{"formula": "SnS-type PbSnSSe monolayer with Sn and S on top and Pb and Se on the bottom", "case": "uniform polarization reversal at fixed lattice, s is the path length over all atoms", "xc": "r2SCAN+rVV10", "remark": "not checked against measurements", "energy at s = 0.12 Å relative to the initial state [meV per 4-atom cell]": 13.2, "energy at s = 0.24 Å relative to the initial state [meV per 4-atom cell]": 38.3, "energy at s = 0.37 Å relative to the initial state [meV per 4-atom cell]": 58.3, "energy at s = 0.51 Å relative to the initial state [meV per 4-atom cell]": 63.7, "energy at s = 0.6 Å relative to the initial state [meV per 4-atom cell]": 61.7, "energy at s = 0.73 Å relative to the initial state [meV per 4-atom cell]": 47.5}